Within HSE06, Be on Ga's site next to Mg on Ga's site in wurtzite GaN (P63mc) (charge -1, spin 1/2, about C1 symmetry, nucleus: Ga with 4 N at 1.94 to 1.96 Å, 3.44 Å from the atom with the most spin) (remark: the isotropic part lacks core polarization) is found to have a Fermi contact term for ⁶⁹Ga of -16.1 MHz and a b(⁶⁹Ga) (axial hf term, A∥ = a + 2b) of 0.50 MHz.